First-principles data

## MnYF$_6$ (Fm$\bar{3}$m)
PBEsol results
remark: doubtful: the cell is unstable against strain in DFT
C11: -287.8 GPa
C12: 281.6 GPa
C44: 15.20 GPa

## ZnZr$_3$ (Pm$\bar{3}$n)
PBEsol results
electron-phonon resistivity at 300 K: 38.9 μΩ cm

## NiZn$_2$Ba (R3m)
PET-OMat-S (machine-learned potential) results
Hill-averaged shear modulus G$_H$: 15.92 GPa
Young's modulus (Voigt–Reuss–Hill average): 42.45 GPa
C11: 90.04 GPa
C12: 44.77 GPa
C13: 15.87 GPa
C33: 63.79 GPa

## Mn$_2$LaGe$_2$N (Cmmm), +1% equibiaxial strain in (001)
PET-OMat-S (machine-learned potential) results
highest phonon frequency at q = 0 for the cell used in the calculation: 423.6 cm^-1
E(ε) − E(0): 1.546 meV per atom
average of the two in-plane principal stresses (tension taken as positive): 1.672 GPa

## AlGa$_2$Hf (I4/mmm)
HSE06 results
density of states N(E) averaged over approximately E$_F$ ± 0.2 eV: 0.237 states/eV per atom
Fermi velocity averaged over the Fermi surface: 8.659 10⁵ m/s
Hill-averaged shear modulus G$_H$: 85.11 GPa
Young's modulus (Voigt–Reuss–Hill average): 202.7 GPa
C11: 198.8 GPa
C12: 81.71 GPa

## Ag2Cu3 (C2/m)
PET-OMat-S (machine-learned potential) results
highest phonon frequency at q = 0 for the cell used in the calculation: 233.7 cm^-1

## tilasite (MgCaAsO$_4$F)
PBEsol+D3(BJ) results
remark: doubtful: it includes the strain energy of another functional's geometry
formation energy per atom: -2.61 eV per atom

## MoN$_2$ (P$\bar{6}$m2), -3% equibiaxial strain in (0001)
r2SCAN results
a: 2.822 Å
c-axis lattice parameter: 3.928 Å
mass density: 7.598 g/cm^3
mean NN distance: 1.612 Å
shortest center-to-vertex distance in the Mo coordination polyhedron: 2.067 Å
longest center-to-vertex distance in the Mo coordination polyhedron: 2.067 Å

## CrTa$_5$ (C2/m), under uniaxial strain of +2% in the [001] direction
PBEsol results
density of states N(E) averaged over approximately E$_F$ ± 0.2 eV: 1.216 states/eV per atom
E(ε) − E(0): 3.723 meV per atom
σ$_{uniaxial}$ (tensile > 0): 3.439 GPa

## LiMgPdSn-type GaCoFeCr
PET-OMat-S (machine-learned potential) results
V/N: 11.6 Å^3/atom

## Ir$_3$Ti$_2$Li (P4/mmm)
r2SCAN results
mass density: 13.47 g/cm^3
mean NN distance: 2.601 Å
a: 3.082 Å
c-axis lattice parameter: 8.821 Å
mean Li-site bond distance (CN = 12): 2.711 Å

## GaRu$_3$NbTi (Amm2), under uniaxial strain of +1.5% in the [001] direction
r2SCAN results
remark: without LO-TO splitting
ω$_{max}$(Γ): 278 cm^-1